DFT results

compound; space group; system; theory; reciprocal of the direction-averaged inverse hole effective mass [mₑ]
SnSi6C7; R3m; at 2 GPa; GFN1-xTB (tight binding); 1.226